When the gas-phase reaction Zr(OEt)4 + H2O → Zr(OH)(OEt)3 + EtOH is calculated with PBE0-D3(BJ) (remark: not checked against measurements; the saddle lies below the separated products; the reactants first form a complex; the barrier from the reactants' complex may be much higher), the enthalpy of activation, ΔH‡, at T = 298 K for a single step, with separated reactants as the zero of enthalpy is -13.4 kJ mol⁻¹ and the entropy of the transition state relative to the separated reactants at 298 K and 1 bar, single step is -165 J/(mol K).
When an O atom (bonded to 2 Ga and 2 Zn; 3.29 Å from the defect) at interstitial H (charge -1; as a hydroxyl; nearest metals Zn at 2.5 Å, In at 2.6 Å, Ga at 2.6 Å, Zn at 2.6 Å and Zn at 2.7 Å) in non-crystalline In–Ga–Zn oxide with [In]:[Ga]:[Zn] = 2:1:2 is calculated with LAK on r2SCAN geometries (remark: such values missed their lab check; a learned potential made the glass; it may ionize in a larger cell; metals trap two of the electrons, and in HSE06 such forms are almost never as stable as charge +1), the ¹⁷O C_Q is 3.85 MHz.
When an O atom (neighbours Ga at 1.87 Å (which has 4 O), In at 2.11 Å (4 O), In at 2.13 Å (5 O); 3.18 Å from the defect) at an O vacancy (charge +1; the missing O was bonded to 3 In and 1 Ga; nearest metals In at 2.0 Å, In at 2.3 Å, In at 2.5 Å, Ga at 2.7 Å and Zn at 3.5 Å) in amorphous InGaZnO4 of low density (4.75 g/cm³) is calculated with HSE06 on r2SCAN geometries (remark: a learned potential made the glass; this form is never the stable one in HSE06), the s-orbital spin population in the atom's PAW sphere is 0.005 electrons and the p-projected spin density integrated over the atomic PAW sphere is 0.064 electrons.
When Mn on C's site in 4H-SiC (4H polytype, quasi-cubic (k) C site, charge +2, 3 unpaired electrons, Mn relaxed off the site, like an interstitial beside a vacancy) is calculated with HSE (remark: from a small supercell, whose images affect the defect strongly), the closest Mn···C contact distance among C atoms adjacent to Mn or to its site before relaxation is 2.08 Å, the radial force constant for the shortest Mn–C contact (counting C atoms neighbouring Mn or its unrelaxed site) is 7.0 eV/Å², the distance r(Mn–C) for the 2nd to 3rd nearest of the C atoms adjacent to Mn or to its site before relaxation is 2.10 Å, the longitudinal force constant between Mn and each of the 2nd to 3rd nearest C atoms neighboring it or its starting site is 6.2 eV/Å², the distance r(Mn–Si) to the 3 nearest Si atoms adjacent to Mn or to its site before relaxation is 2.20 Å and the Mn–Si bond-stretching force constant k (3 closest Si among the neighbours of Mn and of its original site) is 12.5 eV/Å².
When the gas-phase reaction Ca(OiPr)2 → CaH(OiPr) + Me2CO is calculated with ωB97M-V (remark: not checked against measurements; the saddle lies below the separated products), the single-step enthalpy barrier at 298 K is 117.6 kJ mol⁻¹, the one-step free-energy barrier, ΔG‡, at T = 298 K and p = 1 bar is 116 kJ mol⁻¹, the one-step free-energy barrier, ΔG‡, at T = 500 K and p = 1 bar is 115 kJ mol⁻¹, the one-step free-energy barrier, ΔG‡, at T = 700 K and p = 1 bar is 114 kJ mol⁻¹ and the entropy change from reactants to transition state at 298 K and 1 bar, one step is 5 J/(mol K).
When the P–B complex (P_Si–B_Si) in beta-Si3N4 (charge -1, spin 1/2, about C1 symmetry, nucleus: P with 4 N at 1.67 to 1.79 Å, part of the defect and with the most spin) is calculated with r2SCAN on HSE06 geometries (remark: this charge is never the stable one; the isotropic part lacks core polarization), the isotropic ³¹P hyperfine coupling constant is 812 MHz and the ³¹P dipolar HFC A_dip (A∥ = A_iso + 2A_dip) is 113 MHz.
When arsenic-doped silicon (Fd-3m) with a substitutional dopant concentration of 2.3×10²⁰ cm⁻³ (0.463 at.%) (neutral dopants in a periodic supercell, undoped r2SCAN lattice parameters, without SOC) is calculated with LAK on r2SCAN geometries (remark: not checked against measurements), the Fermi level relative to the conduction band minimum in the rigid-band model of the undoped host with the same number of electrons is 0.115 eV and the electronic density of states at E_F from the undoped band structure, rigidly filled with the same number of conduction electrons is 3.2e+21 per eV per cm³.
When a 5-layer stack of WS2 in AbA BcB CbC BcB AbA stacking (stacking order: bottom → top, anions: uppercase) is calculated with HSE06 on r2SCAN+rVV10 geometries (remark: not checked against measurements), the valence band maximum at the Γ point with respect to the top-surface vacuum level is -5.490 eV, the VBM weight on layer 1 from the bottom is 5 %, the VBM weight on layer 2 from the bottom is 26 %, the VBM weight on layer 3 from the bottom is 38 %, the VBM weight on layer 4 from the bottom is 26 % and the VBM weight on layer 5 from the bottom is 5 %.
When an M-phase (P21/c) Hf0.5Zr0.5O2 (-111) film with 5 layers of metal ions and vacuum on both sides (layered Hf/Zr ordering, 1 adsorbed H2O per face, 44 Å² surface cell) is calculated with r2SCAN+rVV10 (remark: not checked against measurements; sensitive to the arrangement of H), the mean length of the bonds from μ_2-OH to cations on the higher-vacuum-level face is 2.16 Å and the mean Bader charge on OH coordinated to 2 cations on the higher-vacuum-level side is -0.67 e.
When inward diffusion of N at the Mo(111) surface (1.9 N atoms/nm², from its most stable site on the surface to that up to 2.15 Å deep) is calculated with BEEF-vdW on rescaled rev-vdW-DF2 geometries, the overall ΔE‡ (no ZPE correction) is 3.05 eV.
We ran r²SCAN on crystalline Si3Ge (P-4m2) with 2.5×10²⁰ cm⁻³ of Sb impurities at 0.694% Si-site occupancy (ordered alloy, periodic array of neutral dopants, site beside 2 Si and 2 Ge, at the undoped r2SCAN lattice, site symmetry mm2, no spin-orbit coupling) (remark: not checked against measurements; another form is close in energy, and other methods may prefer it; the sampled k-points may miss some valleys) and found that its Fermi level relative to the conduction band minimum of the undoped host at the same electron concentration with a jellium background is 0.252 eV.
We ran LC-ωPBE-D3(BJ)/SMD//B3LYP-D4 on the aqueous cleavage of the Si-Si bond of Si(SiH3)(PH2)(OH)-SiH3 (a cluster model of silicon with phosphorus) by HF (associative pathway, 3 additional explicit waters, etchant concentration 1 mol/L) (remark: this method missed its lab check) and found that its ΔG_RC relative to isolated reactants (T = 25 °C) is 23.6 kJ mol⁻¹, its first transition-state Gibbs energy referenced to infinitely separated reactants (silicon–fluorine bond formation and 2 hydrogen transfers, 25 °C) is 63.4 kJ mol⁻¹, its ΔG(INT) vs. separated reactants (adduct, 25 °C) is 53.4 kJ mol⁻¹, its ΔG(25 °C) for separated reactants → TS2 (2 H transfers accompanying Si–Si cleavage) is 109.8 kJ mol⁻¹ and its ΔG_PC relative to isolated reactants (T = 25 °C) is -78.4 kJ mol⁻¹.
When the aqueous conversion of [Bi(NH3)2(H2O)6]³⁺ (dodecahedral, singlet) to [Bi(NH3)2(H2O)4]³⁺ (pentagonal pyramidal, singlet) (water in the balanced reaction taken as liquid) is calculated with ωB97M-V/SMD//B3LYP-D4 with no outer waters (remark: not checked against measurements), the standard-state Gibbs free energy change (25 °C) is 3.2 kJ mol⁻¹.
When wurtzite Al0.75Sc0.25N doped with Si (6.25% of cation sites), charge-compensated by cation vacancies (2.08% of cation sites) ((0001) film, equibiaxial strain +2%, one SQS realization, cell contents Al32Sc12Si3N48) is calculated with r2SCAN+rVV10, the effective coordination number of N is 3.6 and the mean bond length of nitrogen atoms is 1.927 Å.
When the band of the Si-O stretch of OH bonded to Si (mixed with the motion of the slab's own bonds; one mode per cell) at the reacting site after the step O-H* + Ru(EtCp)(dmpd) → O-Ru(EtCp)* + Hdmpd (dmpd = 2,4-dimethylpentadienyl) on α-cristobalite SiO2(101) with 4.9 single silanols per nm² (1.6 nm² cell) is calculated with r2SCAN+rVV10 (remark: the product may have lower forms), the bond length averaged over the stretching bonds is 1.627 Å, the k_∥ (Cartesian, interatomic, along the bond) is 26.3 eV/Å² and the participation of the named motion in the band is 77 %.
When the gas-phase abstraction WH2Cp2 + CH3 → WHCp2 + CH4 is calculated with ωB97X-D3(BJ), the S(TS) − S(separated reactants) at 298 K and 1 bar on the doublet spin surface is -115.3 J/(mol K) and the ZPE(TS) − ΣZPE(isolated reactants) for the doublet path is 3.0 kJ mol⁻¹.
When the gas-phase reaction WO2Cl2 + H2O → WO2Cl(OH) + HCl is calculated with ωB97M-V//PBE0-D3(BJ) (remark: not checked against measurements; the barrier from the reactants' complex may be much higher), the enthalpy of activation, ΔH‡, at T = 298 K for a single step, with separated reactants as the zero of enthalpy is 40.4 kJ mol⁻¹, the single-step activation free energy from separated reactants at 298 K and 1 bar is 83 kJ mol⁻¹, the single-step activation free energy from separated reactants at 500 K and 1 bar is 112 kJ mol⁻¹ and the single-step activation free energy from separated reactants at 700 K and 1 bar is 141 kJ mol⁻¹.
We ran r2SCAN + SOC + Boltzmann transport on A15 Mo3Si (space group Pm-3n) (remark: the same calculation in r2SCAN missed its lab check) and found that its electron mean free path λ at 295 K, from the ρλ product and the phonon-limited resistivity is 7.33 nm and its current-weighted average mean free path of electrons at 295 K is 7.64 nm.
When electron-impact ion-pair formation from gas-phase BH2(PH3) giving BH(PH3)⁺ and H⁻ is calculated with B2GP-PLYP-D3(BJ)//ωB97X-D3(BJ) (remark: not checked against measurements), the thermochemical onset at 0 K is 10.54 eV.
We ran HSE on polar orthorhombic (Pca21) ZrO2 with Y on 12.5% of the cation sites and compensating vacancies on 3.12% of the O sites, with the dopants filling adjacent cation planes in turn, normal to the polar phase's b axis (stress-free, Zr28Y4O62 cell) (remark: not checked against measurements; the polar phase is strongly distorted) and found that its calculated VBM–CBM gap (counting any defect levels) is 5.43 eV.
When 2H-WS2 (P63/mmc) with Nb on 12.5% of the W sites (2.3×10²¹ cm⁻³) (bulk layered crystal, periodic array of neutral dopants, at the undoped r2SCAN+rVV10 lattice, no spin-orbit coupling) is calculated with r2SCAN on r2SCAN+rVV10 geometries (remark: not checked against measurements), the E_V(doped) − E_V(undoped) with the host cores aligned is 0.222 eV, the valence-band-edge spectral weight after doping is 94 %, the Nb share of the VB edge is 11 %, the host-core-aligned shift of the conduction band minimum (CBM) with doping is 0.103 eV, the unfolded weight at the conduction band edge E_c is 93 % and the Nb contribution to the conduction band minimum is 2.5 %.
When the C(CH2CH3)(SiI3)CHCHCHCH ring adsorbed on Ni/Si-terminated NiSi(111) is calculated with optB88-vdW//rev-vdW-DF2 (remark: the same calculation in rev-vdW-DF2 missed its lab check), the E_ad (negative = bound) is -1.86 eV and the formation energy w.r.t. CH4(g) + SiH4(g) + HI(g) + H2(g) is 3.03 eV.
When the reaction O-H* + MoCl5 → O-MoCl4* + HCl at a full inhibitor layer of 1,3-diisopropylimidazol-2-ylidene (bound by IiPr → IiPr*; 0.9 per nm²) on a-Al2O3 slab with 7.2 surface OH per nm² (simulation cell cross-section 1.11 nm²) is calculated with optB88-vdW//r2SCAN+rVV10 (remark: not checked against measurements; one patch of a glass that a learned potential made; the slab has a lower form), the apparent barrier (transition state vs. separated reactants) is -1.65 eV, the ΔE‡ (from the adsorbed state) is 0.55 eV, the E_TS(inhibited) − E_TS(uninhibited), each at its best site is -0.42 eV, the reaction energy from the separated reactants to the adsorbed products is -2.53 eV and the energy of the separated products relative to the separated reactants is -2.08 eV.
We ran transition-state theory on rev-vdW-DF2//r2SCAN+rVV10 on the reaction EtSH → SEt* + H* (dissociative adsorption) on clean Cu(111) (periodic surface cell, 0.88 nm²) (remark: r2SCAN+rVV10 missed its lab check on barriers) and found that its log10 of the reaction rate per free site in s⁻¹ from the gas at 1 Torr and 300 °C is 4.7, its log10 of the reaction rate per free site in s⁻¹ from the gas at 1 Torr and 400 °C is 4.3, its log10(k/s⁻¹) from the adsorbed state at 100 °C is 8.4, its log10(k/s⁻¹) from the adsorbed state at 200 °C is 9.4, its log10(k/s⁻¹) from the adsorbed state at 300 °C is 10.0 and its log10(k/s⁻¹) from the adsorbed state at 400 °C is 10.4.